At the r2SCAN-D4//PBE0-D3(BJ) level, the gas-phase reaction Sn(NMe2)4 + H2S → Sn(NMe2)3(SH) + HNMe2 (remark: not checked against measurements; the reactants first form a complex; the barrier from the reactants' complex may be much higher) shows a ΔH^‡ at 298 K for one step, referenced to isolated reactants of -20.6 kJ mol⁻¹.
According to ωB97M-V//ωB97X-D3(BJ), the gas-phase reaction CH3CH2OH + cyclo[NHSiH2NHSiH2] → CH3CH2OSiH2NHSiH2NH2 (second reactant: a molecular model of a silazane ring of two Si; surface modeled: silicon nitride) (remark: not checked against measurements; a structure keeps a stray imaginary mode) has an activation enthalpy ΔH‡ at 298 K for the singlet pathway from isolated reactants of 30.5 kJ mol⁻¹.
According to ωB97M(2)//PBE0-D3(BJ), the gas-phase reaction ZnCl2 + HF → ZnFCl + HCl (remark: not checked against measurements; the saddle lies below the separated products; the barrier from the reactants' complex may be much higher) has a ΔH^‡ at 298 K for one step, referenced to isolated reactants of 34.7 kJ mol⁻¹.
At the r2SCAN-D4//ωB97X-D3(BJ) level, the gas-phase protolysis SiCl(CH3)3 + N2H4 → SiCl(CH3)2(NHNH2) + CH4 (remark: the same calculation in ωB97M-V missed its lab check on activation energies) shows an activation enthalpy ΔH‡ at 298 K for the singlet pathway from isolated reactants of 196.8 kJ mol⁻¹.
According to CCSD(T)//PBE0-D3(BJ), the gas-phase reaction BCl2(NHtBu) → BCl2(NH2) + Me2C=CH2 (remark: not checked against measurements) has a one-step activation enthalpy at 298 K of 307.8 kJ mol⁻¹.
At the PBE0-D3(BJ)//ωB97X-D3(BJ) level, the vapor-phase abstraction reaction of IrCl3 with hydrogen atoms producing IrCl2 and HCl (remark: the same calculation in ωB97M-V missed its lab check on activation energies; strong spin-orbit coupling is left out) shows an enthalpy of activation at 298 K relative to the separated reactants on the quartet path of -161.8 kJ mol⁻¹.
At the r2SCAN-D4//PBE0-D3(BJ) level, the gas-phase reaction Mg(Me-amd)2 + H2O → Mg(OH)(Me-amd) + HMe-amd (Me-amd: N,N'-dimethylacetamidinato) (remark: not checked against measurements; the saddle lies below the separated products; the reactants first form a complex; the barrier from the reactants' complex may be much higher) shows a ΔH^‡ at 298 K for one step, referenced to isolated reactants of -52.9 kJ mol⁻¹.
At the ωB97M(2)//PBE0-D3(BJ) level, the gas-phase reaction Zr(OiPr)4 + HF → ZrF(OiPr)3 + iPrOH (remark: not checked against measurements; the reactants first form a complex; the barrier from the reactants' complex may be much higher) shows a ΔH^‡ at 298 K for one step, referenced to isolated reactants of -43.0 kJ mol⁻¹.
At the ωB97M-V//ωB97X-D3(BJ) level, the gas-phase reaction HfCpCl3 + Si(OOH)(OSiH3)3 → Hf(OOSi(OSiH3)3)CpCl2 + HCl (second reactant: a molecular model of a hydroperoxide; surface modeled: silica) (remark: not checked against measurements; another of the model's groups binds in the highest saddle, which may lie too low) shows an activation enthalpy ΔH‡ at 298 K for the singlet pathway from isolated reactants of -20.0 kJ mol⁻¹.
According to ωB97M-V//PBE0-D3(BJ), the gas-phase reaction AlH2(OMe) → AlH + MeOH (remark: not checked against measurements) has a one-step activation enthalpy at 298 K of 295.3 kJ mol⁻¹, a ΔG‡ (298 K, 1 bar), one step of 293 kJ mol⁻¹, a ΔG‡ (500 K, 1 bar), one step of 292 kJ mol⁻¹ and a ΔG‡ (700 K, 1 bar), one step of 291 kJ mol⁻¹.
At the PW6B95-D3(BJ)//ωB97X-D3(BJ) level, the oxidative addition Ru(CO)4(g) + SiH2Cl2(g) → Ru(SiH2Cl)Cl(CO)4(g) (remark: the same calculation in ωB97M-V missed its lab check on activation energies) shows an activation enthalpy ΔH‡ at 298 K for the singlet pathway from isolated reactants of 2.1 kJ mol⁻¹.
At the optB88-vdW//PBE0-D3(BJ) level, the gas-phase reaction Zn(N(CH3)2)(C2H5) → ZnH(C2H5) + CH3NCH2 (remark: the same calculation in ωB97M-V missed its lab check on main-group barriers) shows a ΔH‡(298 K), single step of 158.7 kJ mol⁻¹.
At the ωB97M-V//PBE0-D3(BJ) level, the gas-phase reaction ZrCp2Me2 + H2O → ZrCpMe2(OH) + CpH (remark: not checked against measurements; the barrier from the reactants' complex may be much higher) shows a ΔH^‡ at 298 K for one step, referenced to isolated reactants of 99.5 kJ mol⁻¹, a single-step Gibbs energy of the transition state relative to separated reactants at 298 K and 1 bar of 142 kJ mol⁻¹, a single-step Gibbs energy of the transition state relative to separated reactants at 500 K and 1 bar of 171 kJ mol⁻¹ and a single-step Gibbs energy of the transition state relative to separated reactants at 700 K and 1 bar of 200 kJ mol⁻¹.
According to PBE0-D3(BJ), the gas-phase reaction Zr(NEt2)(OMe)3 → Zr(NHEt)(OMe)3 + C2H4 (remark: not checked against measurements) has a one-step activation enthalpy at 298 K of 268.2 kJ mol⁻¹ and an activation entropy ΔS‡ at T = 298 K and p = 1 bar for a single step of 2 J/(mol K).
At the PW6B95-D3(BJ)//ωB97X-D3(BJ) level, the addition reaction MoO2Br2 + SiH4 → Mo(SiH3O)(OH)Br2 in the gas phase (remark: not checked against measurements) shows an activation enthalpy ΔH‡ at 298 K for the singlet pathway from isolated reactants of 160.6 kJ mol⁻¹.
According to CCSD(T)//PBE0-D3(BJ), the gas-phase reaction NiF2 + H2 → NiHF + HF (remark: not checked against measurements; the program warned about an electronic state; oxidative addition wasn't searched) has a ΔH^‡ at 298 K for one step, referenced to isolated reactants of 73.8 kJ mol⁻¹.
According to PBE0-D3(BJ), the gas-phase reaction MoO2Cl2 + HF → MoO2FCl + HCl (remark: not checked against measurements; the barrier from the reactants' complex may be much higher) has a ΔH^‡ at 298 K for one step, referenced to isolated reactants of 39.6 kJ mol⁻¹ and an entropy change from separated reactants to the transition state of one step (298 K, 1 bar) of -143 J/(mol K).
At the ωB97M-V//ωB97X-D3(BJ) level, the gas-phase ligand exchange Cu(dmap)2 + Si2H6 → CuH(dmap) + CH3N(CH3)CH2CH(CH3)OSiH2SiH3 (dmap: 1-dimethylamino-2-propoxide) (remark: not checked against measurements; the saddle lies below the separated products) shows a ΔH‡(298 K) relative to separated reactants on the doublet surface of 15.5 kJ mol⁻¹.
At the ωB97M-V//PBE0-D3(BJ) in PySCF level, the gas-phase reaction WCp2H2 + NH3 → WCpH2(NH2) + CpH (remark: not checked against measurements; the barrier from the reactants' complex may be much higher) shows a ΔH^‡ at 298 K for one step, referenced to isolated reactants of 197.2 kJ mol⁻¹.
At the ωB97M-V//PBE0-D3(BJ) level, the gas-phase reaction MoBr5 + SiH4 → MoHBr4 + SiH3Br (remark: not checked against measurements) shows a ΔH^‡ at 298 K for one step, referenced to isolated reactants of 49.0 kJ mol⁻¹, a single-step Gibbs energy of the transition state relative to separated reactants at 298 K and 1 bar of 94 kJ mol⁻¹, a single-step Gibbs energy of the transition state relative to separated reactants at 500 K and 1 bar of 126 kJ mol⁻¹ and a single-step Gibbs energy of the transition state relative to separated reactants at 700 K and 1 bar of 158 kJ mol⁻¹.
According to ωB97M-V//PBE0-D3(BJ), the gas-phase reaction Y(OMe)3 → YH(OMe)2 + HCHO (remark: not checked against measurements; the saddle lies below the separated products) has a one-step activation enthalpy at 298 K of 178.6 kJ mol⁻¹, a ΔG‡ (298 K, 1 bar), one step of 185 kJ mol⁻¹, a ΔG‡ (500 K, 1 bar), one step of 189 kJ mol⁻¹ and a ΔG‡ (700 K, 1 bar), one step of 192 kJ mol⁻¹.
According to PW6B95-D3(BJ)//ωB97X-D3(BJ), the gas-phase protolysis Rh(acac)(cod) + HI → Rh(cod)I + Hacac (Hacac: acetylacetone (enol), acac: acetylacetonate, cod: 1,5-cyclooctadiene) (remark: the same calculation in ωB97M-V missed its lab check on activation energies; the saddle lies below the separated products) has an activation enthalpy ΔH‡ at 298 K for the singlet pathway from isolated reactants of 7.0 kJ mol⁻¹.
According to PBE0-D3(BJ)//ωB97X-D3(BJ), the gas-phase protolysis Al(C2H5)3 + HI → Al(C2H5)2I + C2H6 (remark: the same calculation in ωB97M-V missed its lab check on activation energies) has an activation enthalpy ΔH‡ at 298 K for the singlet pathway from isolated reactants of -21.5 kJ mol⁻¹.
According to PBE0-D3(BJ)//ωB97X-D3(BJ), the gas-phase protolysis Co(CH2CHCH2)(CO)3 + CH3OH → Co(CH3O)(CO)3 + CH3CHCH2 (remark: the same calculation in ωB97M-V missed its lab check on activation energies) has a transition-state enthalpy relative to the separated reactants at 298 K for the triplet pathway of 99.7 kJ mol⁻¹.
According to ωB97M-V//PBE0-D3(BJ), the gas-phase reaction Hf(OEt)4 → Hf(OH)(OEt)3 + C2H4 (remark: not checked against measurements) has a one-step activation enthalpy at 298 K of 274.9 kJ mol⁻¹, a ΔG‡ (298 K, 1 bar), one step of 276 kJ mol⁻¹, a ΔG‡ (500 K, 1 bar), one step of 275 kJ mol⁻¹ and a ΔG‡ (700 K, 1 bar), one step of 275 kJ mol⁻¹.
At the ωB97M(2)//PBE0-D3(BJ) level, the gas-phase reaction SiMe2Cl2 + H2O → SiMe2Cl(OH) + HCl (remark: not checked against measurements; the barrier from the reactants' complex may be much higher) shows a ΔH^‡ at 298 K for one step, referenced to isolated reactants of 68.4 kJ mol⁻¹.
At the ωB97M-V//PBE0-D3(BJ) level, the gas-phase reaction SiMeCl3 + H2O → SiCl3(OH) + CH4 (remark: not checked against measurements; the barrier from the reactants' complex may be much higher) shows a ΔH^‡ at 298 K for one step, referenced to isolated reactants of 185.1 kJ mol⁻¹, a single-step Gibbs energy of the transition state relative to separated reactants at 298 K and 1 bar of 229 kJ mol⁻¹, a single-step Gibbs energy of the transition state relative to separated reactants at 500 K and 1 bar of 260 kJ mol⁻¹ and a single-step Gibbs energy of the transition state relative to separated reactants at 700 K and 1 bar of 291 kJ mol⁻¹.
At the ωB97M-V//PBE0-D3(BJ) level, the gas-phase reaction BCl3 + H2S → BCl2(SH) + HCl (remark: not checked against measurements; the barrier from the reactants' complex may be much higher) shows a ΔH^‡ at 298 K for one step, referenced to isolated reactants of 88.9 kJ mol⁻¹, a single-step Gibbs energy of the transition state relative to separated reactants at 298 K and 1 bar of 131 kJ mol⁻¹, a single-step Gibbs energy of the transition state relative to separated reactants at 500 K and 1 bar of 159 kJ mol⁻¹ and a single-step Gibbs energy of the transition state relative to separated reactants at 700 K and 1 bar of 187 kJ mol⁻¹.
At the CCSD(T)//PBE0-D3(BJ) level, the gas-phase reaction Rh(Me-amd)(CO)2 + H2 → RhH(CO)2 + HMe-amd (Me-amd: N,N'-dimethylacetamidinato) (remark: not checked against measurements; the saddle lies below the separated products; a lower saddle may have been missed; oxidative addition wasn't searched) shows a ΔH^‡ at 298 K for one step, referenced to isolated reactants of 79.1 kJ mol⁻¹.
At the rev-vdW-DF2//PBE0-D3(BJ) level, the gas-phase reaction CH3NCHC(CH2)OH → CH3NCHCCH + H2O (remark: the same calculation in ωB97M-V missed its lab check on main-group barriers) shows a ΔH‡(298 K), single step of 324.1 kJ mol⁻¹.
At the CCSD(T)//PBE0-D3(BJ) level, the gas-phase reaction SnH3(NHtBu) → SnH3(NH2) + Me2C=CH2 (remark: not checked against measurements) shows a one-step activation enthalpy at 298 K of 272.9 kJ mol⁻¹.
According to PBE0-D3(BJ), the gas-phase reaction B(OEt)3 → B(OH)(OEt)2 + C2H4 (remark: not checked against measurements) has a one-step activation enthalpy at 298 K of 268.1 kJ mol⁻¹ and an activation entropy ΔS‡ at T = 298 K and p = 1 bar for a single step of 14 J/(mol K).